First-principles data

| compound | system | method | remark | F 1s binding energy (referenced to the vacuum level of the adsorbate-free surface, calibrated to one measured line) [eV] |
|---|---|---|---|---|
| clean monoclinic HfO2(-111) slab | F atom (bonded to Cl, and to Hf of the surface; F-Cl 1.93 Å, F-surface Hf 2.20 Å) of intact adsorbed ClF3, coverage = 0.76/nm2 | r2SCAN ΔSCF on r2SCAN+rVV10 geometries | its lab check passed, but had no case like this; at best metastable, as a reacted form is lower; less sure, as electrons probably drifted into a level that the hole pulls down | 689.95 |